Compound & Method & Remark & Result \\
\hline
one hydrogen atom at an oxygen vacancy site in a-InGaZnO4 (cooling rate of 270 K/ps) & DFT-HSE06 & a learned potential made the glass; not checked against measurements; the RPA puts such levels lower in energy; some of its traps are shallow in r2SCAN, and may ionise in a larger cell; leaves out sites that trap nothing; at some sites another trap is over 1 eV lower & standard deviation over sites of the transition level (+1/-1) 0.35 eV; standard deviation over sites of the transition level (+1/-1, after any downhill hop at each charge) 0.30 eV \\
N occupying the oxygen site in amorphous 2:3:1 In-Ga-Zn oxide & DFT-r2SCAN & a learned potential made the glass; not checked against measurements, and a related check on crystals missed; a single hole may be bound too weakly & standard deviation over sites of the transition level (+1/0) 0.53 eV; standard deviation over sites of the transition level above valence band (+1/0) 0.47 eV \\
H_O in a-SnZnO (Sn:Zn = 1:2) & DFT-r2SCAN & a learned potential made the glass; not checked against measurements; the RPA puts such levels lower in energy; some of its traps are shallow in r2SCAN, and may ionise in a larger cell & standard deviation over sites of the transition level (+1/-1) 0.32 eV; standard deviation over sites of the transition level (+1/-1, after any downhill hop at each charge) 0.28 eV \\
hydrogen interstitial defect in a-In-Sn-O, In/Sn = 5/1 & DFT-HSE06 & a learned potential made the glass; not checked against measurements; the RPA puts such levels lower in energy & standard deviation over sites of the transition level (+1/-1, counting only the hydride at -1) 0.23 eV \\
interstitial H in amorphous In-Sc oxide (In:Sc = 5:1) & DFT-HSE06 & a learned potential made the glass; not checked against measurements; the RPA puts such levels lower in energy; some of its traps are shallow in r2SCAN, and may ionise in a larger cell & standard deviation over sites of the transition level (+1/-1) 0.25 eV; standard deviation over sites of the transition level (+1/-1, after any downhill hop at each charge) 0.28 eV \\